First-principles data

formula & symmetry & case & functional & theoretical energy band gap [eV] \\
\hline
MnGe2 & P4/mmm & AFM, alternating (001) planes & r2SCAN & 0.00 \\
La2YAu3O6 & C2/m & - & BLYP & 2.72 \\
HfZrMoTiO8 & P222 & +1.6% uniaxial strain along [010], other dimensions held & sX-LDA & 2.13 \\
Mg3Al2SiO8 & Cm & - & mBJ & 5.65 \\
Mg3HfTi2Ag6 & Cmmm & -1% uniaxial strain along [100] & HSE06 & 0.00 \\
LiTlTiF6 & P312 & -1.5% biaxial strain parallel to (0001) & PBEsol & 3.41 \\
FeCuNi3 & Imm2 & - & HSE06 & 0.00 \\
YAgSe2 & C2/m & +3% biaxial strain parallel to (100) & TPSSh & 2.51 \\